First-principles data

crystal, space group, method, result
Zr₂CoCuSn₂, "P3m1, trigonal", r²SCAN+rVV10, Wulff shape elongation 1; flatness of the equilibrium crystal habit 1.117; surface area fraction of the dominant form on the equilibrium crystal shape 31 %; area-weighted mean surface energy from the Wulff construction 1.90 J/m²; formation energy E_f of 5 nm NPs -0.216 eV atom⁻¹; Wulff crystal sphericity 0.96
PtGeSe, "Pca2₁, orthorhombic", r²SCAN+rVV10, enthalpy of formation -0.6 eV atom⁻¹